Computed values

r2SCAN gives Pt₆PdLi in Fm-3m, #225 a net magnetic moment of 0.00 μB/atom.

r2SCAN gives cadmium thiogermanate in Cc, #9 a net magnetic moment of 0.00 μB/atom.

r2SCAN+rVV10 gives Ti₂LiCl₆ in P-31m, #162 (remark: the magnetic order is undecided) a net magnetic moment of 0.33 μB/atom.

r2SCAN gives pyrochlore lutetium titanate a net magnetic moment of 0.00 μB/atom.

HSEsol predicts that TaSc₁₆Bi₁₅S₄₈ in R3, #146 (remark: the magnetic order is undecided) has a net magnetic moment of 0.03 μB/atom.

r2SCAN predicts that Al₈SiO₁₄ in Pmc2₁, #26 has a net magnetic moment of 0.00 μB/atom.

r2SCANh gives ZnBe₁₅Si₁₆As₃₂ in I-4, #82 a net magnetic moment of 0.00 μB/atom.

HSE06+D3 gives Mg2Te3O8 in C2/c a net magnetic moment of 0.00 μB/atom.

r2SCAN+rVV10 predicts that Li2FeI4 in P-42m has a net magnetic moment of 0.00 μB/atom.

r2SCAN predicts that In₂ZnGeN₄ in Pc, #7 has a net magnetic moment of 0.00 μB/atom.

r2SCAN predicts that G-phase Ni₁₆Nb₆Ge₇ has a net magnetic moment of 0.00 μB/atom.

r2SCAN+rVV10 predicts that RuAl15Bi8As8 in C2 has a net magnetic moment of 0.00 μB/atom.